r²SCAN+rVV10 shifted to the HSE06 gap predicts that Cs2IrOCl5 (Cmcm) has a refractive index at 589 nm (along a) of 1.93, a refractive index at 589 nm (along b) of 2.03 and a refractive index at 589 nm (along c) of 1.94.
r²SCAN+rVV10 shifted to the HSE06 gap gives RbNa2PmI6 (R3) a refractive index at 589 nm (across c) of 1.94 and a refractive index at 589 nm (along c) of 1.95.
r²SCAN shifted to the HSE06 gap predicts that Pu2PoO6 (P-3m1) has a refractive index at 589 nm (across c) of 2.48 and a refractive index at 589 nm (along c) of 2.56.
r²SCAN+rVV10 shifted to the HSE06 gap predicts that ZrSnSe4 (Cmc21) has a refractive index at 589 nm (along a) of 3.73, a refractive index at 589 nm (along b) of 3.12 and a refractive index at 589 nm (along c) of 3.75.
r²SCAN+rVV10 shifted to the HSE06 gap predicts that TmAlS3 (Ama2) has a refractive index at 589 nm (along a) of 2.30, a refractive index at 589 nm (along b) of 2.21 and a refractive index at 589 nm (along c) of 2.30.
r²SCAN shifted to the HSE06 gap gives CaAlIO6 (P-31c) a refractive index at 589 nm (across c) of 1.82 and a refractive index at 589 nm (along c) of 1.76.
r²SCAN shifted to the HSE06 gap gives KLi2SrH5 (P4/mmm) a refractive index at 589 nm (across c) of 1.82 and a refractive index at 589 nm (along c) of 1.79.
r²SCAN shifted to the HSE06 gap gives CuSeO4 (copper(II) selenate) (P-1) a refractive index at 589 nm (at 29° from c) of 1.77, a refractive index at 589 nm (at 44° from a) of 1.78 and a refractive index at 589 nm (at 39° from b) of 1.92.
r²SCAN+rVV10 shifted to the HSE06 gap gives BNH2F2 (Cmc21) a refractive index at 589 nm (along a) of 1.50, a refractive index at 589 nm (along b) of 1.48 and a refractive index at 589 nm (along c) of 1.49.
r²SCAN shifted to the HSE06 gap predicts that RbHgRhF6 (P312) has a refractive index at 589 nm (across c) of 1.66 and a refractive index at 589 nm (along c) of 1.53.
r²SCAN+U shifted to the HSE06 gap predicts that CoP4O11 (cobalt ultraphosphate) (P21/c) has a refractive index at 589 nm (along b) of 1.57, a refractive index at 589 nm (nearly perpendicular to the ab plane) of 1.59 and a refractive index at 589 nm (at 7° from a) of 1.61.
r²SCAN shifted to the HSE06 gap + spin-orbit coupling predicts that K3Bi3ZrS8 (R-3m) has a refractive index at 589 nm (across c) of 3.58 and a refractive index at 589 nm (along c) of 2.68.
r²SCAN+rVV10 shifted to the HSE06 gap predicts that C4H13Cl2N5O2 (C2/c) has a refractive index at 589 nm (at 20° from a) of 1.53, a refractive index at 589 nm (along b) of 1.75 and a refractive index at 589 nm (at 40° from c) of 1.88.
r²SCAN+rVV10 shifted to the HSE06 gap gives C14H18Cl2N2O2Pd (P21/c) a refractive index at 589 nm (at 30° from a) of 1.71, a refractive index at 589 nm (along b) of 1.88 and a refractive index at 589 nm (at 34° from c) of 2.01.
r²SCAN shifted to the HSE06 gap + spin-orbit coupling gives ordered Sr0.5Ca0.5Po (R-3m) a refractive index at 589 nm (across c) of 3.26 and a refractive index at 589 nm (along c) of 3.27.
r²SCAN+rVV10 shifted to the HSE06 gap predicts that Ag5AsSe4 (P1) has a refractive index at 589 nm (at 26° from a) of 3.77, a refractive index at 589 nm (at 15° from c) of 4.09 and a refractive index at 589 nm (at 30° from b) of 4.25.
r²SCAN+rVV10 shifted to the HSE06 gap gives RuOBr2 (Immm) a refractive index at 589 nm (along a) of 7.21, a refractive index at 589 nm (along b) of 3.07 and a refractive index at 589 nm (along c) of 2.99.
r²SCAN+rVV10 shifted to the HSE06 gap gives TlErGeBr6 (P312) a refractive index at 589 nm (across c) of 2.18 and a refractive index at 589 nm (along c) of 2.14.
r²SCAN shifted to the HSE06 gap + spin-orbit coupling predicts that IrCdTlH6 (P312) has a refractive index at 589 nm (across c) of 2.47 and a refractive index at 589 nm (along c) of 2.53.
r²SCAN+rVV10 shifted to the HSE06 gap predicts that lorándite TlAsS2 has a refractive index at 589 nm (at 42° from a) of 3.03, a refractive index at 589 nm (at 27° from c) of 3.22 and a refractive index at 589 nm (along b) of 3.31.
r²SCAN+rVV10 shifted to the HSE06 gap gives BaAg2SiTe2S2 (C2) a refractive index at 589 nm (at 8° from a) of 2.70, a refractive index at 589 nm (along b) of 3.02 and a refractive index at 589 nm (nearly perpendicular to the ab plane) of 3.04.
r²SCAN+rVV10 shifted to the HSE06 gap gives Tl2PdBrCl3 (Amm2) a refractive index at 589 nm (along a) of 1.99, a refractive index at 589 nm (along b) of 2.18 and a refractive index at 589 nm (along c) of 2.18.
r²SCAN shifted to the HSE06 gap predicts that Na2PtIr2S6 (C2/m) has a refractive index at 589 nm (nearly perpendicular to the ab plane) of 3.08, a refractive index at 589 nm (along b) of 4.09 and a refractive index at 589 nm (at 5° from a) of 4.17.
r²SCAN+rVV10 shifted to the HSE06 gap gives Rb3Mg2Br7 (Cmmm) a refractive index at 589 nm (along a) of 1.79, a refractive index at 589 nm (along b) of 1.79 and a refractive index at 589 nm (along c) of 1.80.
r²SCAN+rVV10 shifted to the HSE06 gap gives Sr5InSe6 (C2/m) a refractive index at 589 nm (at 44° from c) of 2.71, a refractive index at 589 nm (at 25° from a) of 2.78 and a refractive index at 589 nm (along b) of 2.80.
r²SCAN+U shifted to the HSE06 gap predicts that Zn3Mn2Ta4O16 (P1) has a refractive index at 589 nm (at 34° from b) of 2.08, a refractive index at 589 nm (at 17° from c) of 2.20 and a refractive index at 589 nm (at 26° from a) of 2.24.
r²SCAN+U shifted to the HSE06 gap gives BaCaCo2F8 (P-1) a refractive index at 589 nm (at 38° from b) of 1.50, a refractive index at 589 nm (at 33° from c) of 1.52 and a refractive index at 589 nm (at 36° from a) of 1.52.
r²SCAN shifted to the HSE06 gap + spin-orbit coupling gives Bi6WO12 (R-3) a refractive index at 589 nm (across c) of 2.62 and a refractive index at 589 nm (along c) of 2.60.
Experimentally, Ca(BF4)2 (Pbca) has a refractive index of 1.36 (single crystal, at 589 nm, middle principal value). r²SCAN+rVV10 shifted to the HSE06 gap predicts that Ca(BF4)2 (C2/m) has a refractive index at 589 nm (along b) of 1.39, a refractive index at 589 nm (at 37° from a) of 1.40 and a refractive index at 589 nm (at 16° from c) of 1.41.
r²SCAN+rVV10 shifted to the HSE06 gap gives Co(NH3)3(CN)3 (R-3) a refractive index at 589 nm (across c) of 1.67 and a refractive index at 589 nm (along c) of 1.68.
r²SCAN+rVV10 shifted to the HSE06 gap gives Cs2PBr5 (I4mm) a refractive index at 589 nm (across c) of 2.19 and a refractive index at 589 nm (along c) of 1.86.
r²SCAN+rVV10 shifted to the HSE06 gap predicts that Pb2HgO2Cl2 (C2/m) has a refractive index at 589 nm (perpendicular to the ab plane) of 2.28, a refractive index at 589 nm (along b) of 2.31 and a refractive index at 589 nm (along a) of 2.33.